{"compound": "NbC", "space_group": "Fm-3m", "system": "interstitial O, most stable site, O taken from H2O with release of H2", "method": "RPBE on rescaled r²SCAN geometries", "remark": "not checked against measurements; the defect's cell may have distorted, which slightly raises its energy", "E_sol (no ZPE) [eV]": 4.19, "zero-point-corrected dissolution energy (zero-point term from r²SCAN) [eV]": 3.95}
{"compound": "NiAl (nickel monoaluminide)", "space_group": "Pm-3m", "system": "Re incorporated on the Al sublattice", "method": "PBEsol on r²SCAN geometries", "remark": "not checked against measurements", "dissolution energy of Re with elemental bulk Re and Al as reference states [eV]": 2.66}
{"compound": "ZrSi2 (zirconium disilicide)", "space_group": "Cmcm", "system": "Pt incorporated on the Si sublattice, lowest-energy inequivalent site, rich limits bounded by the elemental phases or spontaneous vacancy formation, competing compounds not considered", "method": "optB86b-vdW on r²SCAN geometries", "remark": "not checked against measurements", "defect formation energy of dissolved Pt, Zr-rich chemical potentials, bulk Pt reference [eV]": -1.91, "defect formation energy of dissolved Pt, Si-rich chemical potentials, bulk Pt reference [eV]": -0.91}
{"compound": "Ni (nickel)", "space_group": "Fm-3m", "system": "P–vacancy complex, ferromagnetic phase, 12 Ni in the first shell of P, counting vacancy creation, P2 gas as the phosphorus source", "method": "RPBE", "remark": "not checked against measurements", "E_sol (no ZPE) [eV]": -1.50, "zero-point-corrected energy of solution ΔE_sol [eV]": -1.49}
{"compound": "interstitially incorporated Pt in amorphous HfO2", "system": "charge state +2, E_F at midgap, averaged over the lowest-energy site of each cell", "method": "r2SCAN", "remark": "not checked against measurements; a learned potential made the glass; the glass settled further in some cells", "solution energy relative to bulk Pt [eV]": 2.79, "formation energy with μ_Pt set to the energy of an isolated Pt atom [eV]": -2.88}
{"compound": "interstitially incorporated Re in amorphous Ru80P20", "system": "relaxed from the largest voids, site-averaged", "method": "PBEsol on r²SCAN geometries", "remark": "not checked against measurements; a learned potential made the glass", "solution energy relative to bulk Re [eV]": 0.78, "saddle-point energy of the lowest-barrier hop relative to bulk Re [eV]": 2.08}
{"compound": "W (tungsten)", "space_group": "Pm-3n", "system": "I–vacancy complex, lowest-energy W site, I with 14 W neighbours, energy includes creating the vacancy, I sourced from HI with H2 released", "method": "PBEsol on rescaled r²SCAN geometries", "remark": "not checked against measurements", "E_sol (no ZPE) [eV]": 4.36, "zero-point-corrected dissolution energy (zero-point term from r²SCAN) [eV]": 4.37}
{"compound": "VN (vanadium nitride)", "space_group": "P-6m2", "system": "Au interstitial", "method": "RPBE on r²SCAN geometries", "remark": "not checked against measurements; it pushes an atom of V off its site", "solution energy of Au relative to bulk Au [eV]": 14.90}
{"compound": "Ti2AlC", "space_group": "P63/mmc", "system": "interstitial P, most stable site, P next to 3 Al and 6 Ti, P taken from P2 gas", "method": "RPBE on rescaled r²SCAN geometries", "remark": "not checked against measurements", "E_sol (no ZPE) [eV]": -0.89, "zero-point-corrected dissolution energy (zero-point term from r²SCAN) [eV]": -0.86}
{"compound": "MoSi2 (molybdenum disilicide)", "space_group": "I4/mmm", "system": "H at a vacancy trap on the Si sublattice, 1 Mo and 4 Si around the H atom, energy to form the vacancy counted, H2 gas as the H source, removed Si placed in a pure Si reservoir", "method": "r2SCAN", "remark": "not checked against measurements; vacancy energies converge slowly with the cell's size in this crystal", "E_sol (no ZPE) [eV]": 1.97, "zero-point-corrected energy of solution ΔE_sol [eV]": 1.98}
{"compound": "NbSi2 (niobium disilicide)", "space_group": "P6222", "system": "Ti interstitial", "method": "optB86b-vdW on r²SCAN geometries", "remark": "not checked against measurements", "solution energy of Ti relative to bulk Ti [eV]": 3.68}
{"compound": "amorphous SiOCN with 11% H and one added Y atom", "system": "charge state 0, averaged over the lowest-energy site in each cell", "method": "r²SCAN+rVV10 on r²SCAN geometries", "remark": "not checked against measurements; the glass is a bond-switching model; charge or spin leaves the guest in some cells", "solution energy relative to bulk Y [eV]": -0.53, "formation energy with μ_Y set to the energy of an isolated Y atom [eV]": -4.86}
{"compound": "TiB2 (titanium diboride)", "space_group": "P6/mmm", "system": "Cr incorporated on the Ti sublattice, chemical-potential range limited by precipitation of the pure elements or by vacancies forming spontaneously, without other compounds as competing phases", "method": "optB86b-vdW on r²SCAN geometries", "remark": "not checked against measurements; may not be converged with the cell's size", "defect formation energy of dissolved Cr, Ti-rich chemical potentials, bulk Cr reference [eV]": 2.59, "defect formation energy of dissolved Cr, B-rich chemical potentials, bulk Cr reference [eV]": -0.70}
{"compound": "interstitially incorporated Ga in amorphous Ti37Al27C36", "system": "relaxed from the largest voids, site-averaged", "method": "RPBE on r²SCAN geometries", "remark": "not checked against measurements; a learned potential made the glass; an estimate, as the glass settled further at some sites", "solution energy relative to bulk Ga [eV]": 0.53}
{"compound": "NbAl3 (niobium trialuminide)", "space_group": "I4/mmm", "system": "Zn incorporated on the Nb sublattice", "method": "RPBE on r²SCAN geometries", "remark": "not checked against measurements", "dissolution energy of Zn with elemental bulk Zn and Nb as reference states [eV]": 2.82}
{"compound": "a-WO3", "system": "one He atom, most favorable site in one cell, center to nearest glass atom 3.51 Å before insertion, shortest contact after insertion 3.50 Å for He–O", "method": "rev-vdW-DF2 on r²SCAN+rVV10 geometries", "remark": "not checked against measurements; a learned potential made the glass; its cells are open ones, with large voids", "E_sol (vs. free gas, < 0 if bound) [eV]": -0.03}
{"compound": "TaC", "space_group": "Fm-3m", "system": "interstitial Ar, most stable site, Ar taken from Ar gas", "method": "PBEsol on rescaled r²SCAN geometries", "remark": "not checked against measurements; the small cell strains the interstitial, raising its energy", "E_sol (no ZPE) [eV]": 13.93, "zero-point-corrected dissolution energy (zero-point term from r²SCAN) [eV]": 13.98}
{"compound": "a-CaMgSi2O6", "system": "one Ar atom, most favorable site in one cell, center to nearest glass atom 2.42 Å before insertion, shortest contact after insertion 2.70 Å for Ar–O", "method": "rev-vdW-DF2 on r²SCAN+rVV10 geometries", "remark": "not checked against measurements; a learned potential made the glass", "E_sol (vs. free gas, < 0 if bound) [eV]": 0.81}
{"compound": "a-In2O3", "system": "one H2O molecule, most favorable site in one cell, center to nearest glass atom 2.3 Å before insertion, shortest contact after insertion 1.50 Å for H–O", "method": "PBE0-D3(BJ) on r²SCAN+rVV10 geometries", "remark": "not checked against measurements; a learned potential made the glass; for the intact gas, which may also react with the glass; the energy may include a settling of the glass", "E_sol (vs. free gas, < 0 if bound) [eV]": -1.11}
{"compound": "W2C", "space_group": "P-31m", "system": "Sn on C's site, the lowest of the inequivalent sites, rich limits set by the pure elements or spontaneous vacancies, ignoring other compounds", "method": "r2SCAN", "remark": "not checked against measurements", "defect formation energy of dissolved Sn, W-rich chemical potentials, bulk Sn reference [eV]": 7.26, "defect formation energy of dissolved Sn, C-rich chemical potentials, bulk Sn reference [eV]": 7.34}
{"compound": "TiC", "space_group": "Fm-3m", "system": "P trapped at a vacancy of C, P next to 6 Ti, including the vacancy's formation, P taken from P2 gas, removed C referred to the pure element", "method": "PBEsol on rescaled r²SCAN geometries", "remark": "not checked against measurements", "E_sol (no ZPE) [eV]": -0.21, "zero-point-corrected dissolution energy (zero-point term from r²SCAN) [eV]": -0.15}
{"compound": "Mo3Si (trimolybdenum silicide)", "space_group": "Pm-3n", "system": "Ca incorporated on the Si sublattice, chemical-potential range limited by precipitation of the pure elements or by vacancies forming spontaneously, without other compounds as competing phases", "method": "RPBE on r²SCAN geometries", "remark": "not checked against measurements", "defect formation energy of dissolved Ca, Mo-rich chemical potentials, bulk Ca reference [eV]": 3.93, "defect formation energy of dissolved Ca, Si-rich chemical potentials, bulk Ca reference [eV]": 5.16}
{"compound": "HfC", "space_group": "Fm-3m", "system": "Ag on C's site, rich limits set by the pure elements or spontaneous vacancies, ignoring other compounds", "method": "RPBE on r²SCAN geometries", "remark": "not checked against measurements", "defect formation energy of dissolved Ag, Hf-rich chemical potentials, bulk Ag reference [eV]": 3.91, "defect formation energy of dissolved Ag, C-rich chemical potentials, bulk Ag reference [eV]": 5.03}
{"compound": "a-Hf2Si2O5N2", "system": "one N2 molecule, most favorable site in one cell, center to nearest glass atom 2.42 Å before insertion, shortest contact after insertion 2.57 Å for N–O", "method": "rev-vdW-DF2 on r²SCAN+rVV10 geometries", "remark": "not checked against measurements; a learned potential made the glass", "E_sol (vs. free gas, < 0 if bound) [eV]": 0.41}